Computed values

[rev-vdW-DF2] reaction Mo((CH3)3CN)2* + O* → Mo(CH3C(CH2)(CH3)N)((CH3)3CN)* + OH* on Mo(111): C–H distance in the transition state, breaking bond = 1.48 angstrom, hydrogen-oxygen distance in the activated complex (bond being formed) = 1.25 angstrom, imaginary frequency of the transition state (magnitude, rigid slab) = 1447 cm⁻¹, net Bader charge on the adsorbate in the activated complex = -2.33 e, change in forward activation energy on including zero-point energy = -0.17 eV
[rev-vdW-DF2] H-transfer step from adsorbed CH2N to the Ru(10-15) surface, CH2N* → HCN* + H*: C–H distance in the transition state, breaking bond = 1.59 angstrom, imaginary frequency of the transition state (magnitude, rigid slab) = 828 cm⁻¹, net Bader charge on the adsorbate in the activated complex = -0.91 e, change in forward activation energy on including zero-point energy = -0.10 eV
[rev-vdW-DF2] loss of one H atom from adsorbed C2H4 to the Ir(111) surface, leaving CH2CH* and H*, at a CH precoverage of 7.8 per nm², lateral cell area: 1.03 nm²: C–H distance in the transition state, breaking bond = 1.53 angstrom, imaginary frequency of the transition state (magnitude, rigid slab) = 669 cm⁻¹, net Bader charge on the adsorbate in the activated complex = -0.21 e, change in forward activation energy on including zero-point energy = -0.13 eV
[rev-vdW-DF2] H-transfer step from adsorbed CH3N to the Rh(111) surface, CH3N* → CH2N* + H*: C–H distance in the transition state, breaking bond = 1.52 angstrom, imaginary frequency of the transition state (magnitude, rigid slab) = 818 cm⁻¹, net Bader charge on the adsorbate in the activated complex = -0.40 e, change in forward activation energy on including zero-point energy = -0.15 eV